DFT results

With G0W0@r2SCAN, before the exciton, we obtain for KSnTaS5 [P1, no. 1] a calculated band gap by G0W0, before the exciton of 2.60 eV. With G0W0@r2SCAN, before the exciton, we obtain for CsNbO2F2 [Amm2, no. 38] a calculated band gap by G0W0, before the exciton of 4.65 eV. With G0W0@r2SCAN, before the exciton, we obtain for cubic caesium silver bismuth chloride a calculated band gap by G0W0, before the exciton of 3.39 eV. Calculations on ScInBr6 [R3] with G0W0@r2SCAN, before the exciton yield a calculated band gap by G0W0, before the exciton of 4.87 eV. Calculations on CsHg5Cl11 [C2/m, no. 12] with G0W0@r2SCAN, before the exciton yield a calculated band gap by G0W0, before the exciton of 4.96 eV. Calculations on rubidium niobate [R3m, no. 160] with G0W0@r2SCAN, before the exciton yield a calculated band gap by G0W0, before the exciton of 4.35 eV.